When Co2PF in #166 (at 4 GPa) is calculated with DFT (LDA), the density of states within about 0.2 eV of the Fermi energy is 0.675 states/eV per atom and the mean Fermi velocity ⟨vF⟩ is 2.751 10⁵ m/s.

We ran DFT-PBE on a nanosheet of GaS (+2.4% biaxial strain in its plane) and found that its E(ε) − E(0) is 8.834 meV atom⁻¹ and its average in-plane stress (tensile positive) is 2.111 N/m.

We ran SevenNet-0 (machine-learned potential) on C15 ScAl2 in Fd-3m and found that its V/N is 18.2 Å3/atom.

We ran PW91 on Cu2GaAlO4 in #164 and found that its formation energy from the elements is -1.71 eV per atom.

We ran hybrid DFT (HSE06) on La2YTaO7 in Cmmm and found that its computed energy band gap is 4.65 eV.

We ran PBE+U on EuClBr in Pnma and found that its magnetic moment per atom is 2.33 μB/atom.

When ZrPdTe4 in #10 is calculated with WC, the density of states within about 0.2 eV of the Fermi energy is 0.556 states/eV per atom.

When CoVTe4 in #65 is calculated with SevenNet-0 (machine-learned potential), the V/N is 25.3 Å3/atom.

We ran rev-vdW-DF2 on SnNbMoSe6 in P3m1 and found that its lattice parameter a is 3.574 angstrom, its c-axis lattice parameter is 18.37 angstrom, its D_calc is 6.384 g/cm³, its nearest-neighbor distance averaged over all atoms is 2.631 angstrom, its minimum distance from Sn to its nearest neighbors is 2.671 angstrom and its distance from Sn to its farthest first-shell neighbor is 2.674 angstrom.

When Mn3Co3Pt2 in #99 (+2% biaxial strain in the (001) plane) is calculated with DFT-PBE (remark: not the ground state), the V/N is 13.5 Å3/atom.

We ran DFT-PBE on PbHf2SiO8 in #3 and found that its V/N is 11.6 Å3/atom.

When AgCdSb in #216 is calculated with DFT-PBEsol, the V/N is 23.3 Å3/atom.

We ran PET-OMat-S (machine-learned potential) on SnGeSi4N8 in #6 (-2% biaxial strain in the (001) plane) and found that its V/N is 11.6 Å3/atom.

When K2CdSe2O6 in R-3m (-0.5% biaxial strain in the (0001) plane) is calculated with PET-OMat-S (machine-learned potential), the E(ε) − E(0) is 0.307 meV atom⁻¹ and the average of the two in-plane principal stresses (tension taken as positive) is -0.577 GPa.

When a nanosheet of HfPtSe10 (on the lattice of HfZrSe10) is calculated with DFT (LDA) (remark: doubtful), the work function is 5.28 eV.

When HfZrSi2O8 in I-4m2 (+3% biaxial strain in the (001) plane) is calculated with MACE-MPA-0 (machine-learned potential), the E(ε) − E(0) is 19.03 meV atom⁻¹ and the average of the two in-plane principal stresses (tension taken as positive) is 8.377 GPa.

When WHfSe2Te2 in P-6m2 is calculated with rev-vdW-DF2 (remark: doubtful), the V/N is 24.0 Å3/atom.

We ran MACE-MPA-0 (machine-learned potential) on Pt2Au2CdGe in #187 and found that its formation energy from the elements is -0.12 eV per atom.

When In3GaTeSe3 in #156 (-2.4% biaxial strain in the (0001) plane) is calculated with hybrid DFT (HSE06), the computed Eg (direct) is 0.813 eV.

We ran rVV10 on a nanosheet of Sn2PtS3Se3 (remark: doubtful) and found that its VBM depth below vacuum is 5.75 eV.

When MgHfSi2O7 in #5 (+3% uniaxial strain along [010]) is calculated with HSE06@PBE, the computed Eg (direct) is 6.470 eV.

We ran DFT-PBEsol on TiNbN2 in #123 (+1.6% uniaxial strain along [001]) and found that its E(ε) − E(0) is 4.435 meV atom⁻¹ and its uniaxial stress (tension positive) is 9.307 GPa.

When Mg5Zn2O7 in #166 is calculated with DFT-PBEsol, the V/N is 9.5 Å3/atom.

When LiInBr2 in #123 is calculated with DFT-PBE, the V/N is 27.0 Å3/atom.

We ran vdW-DF-C09 on Hf2GeSiO8 in #12 and found that its average electron effective mass is 0.38 m_e.

We ran DFT (LDA) on a sheet of TlI (+1% biaxial strain in its plane) and found that its electron affinity (EA) is 2.90 eV.

When Ta6PtPd in P4/mmm is calculated with DFT-PBE, the V/N is 17.4 Å3/atom.

When MgPd3 in #65 (-3.6% uniaxial strain along [001]) is calculated with DFT-PBE, the distance from Mg to its farthest first-shell neighbor is 2.852 angstrom and the strain averaged over the two transverse directions is 1.359 %.

We ran DFT (r2SCAN) on Sr2MnSn2O7 in #113 and found that its magnetic moment per atom is 0.00 μB/atom.

When SnSi7 in #215 (-0.5% biaxial strain in the (001) plane) is calculated with hybrid DFT (HSE06), the computed Eg (direct) is 0.739 eV.

When ZrTiNi2 in #6 is calculated with AM05, the density of states within about 0.2 eV of the Fermi energy is 0.744 states/eV per atom and the mean Fermi velocity ⟨vF⟩ is 2.342 10⁵ m/s.

When BiSbTe3 in R3m is calculated with PET-MAD-S 1.6+D3(BJ) (machine-learned potential), the frequency of the lowest Γ-point optical mode (negative values denote imaginary frequencies) is 43.94 cm^-1.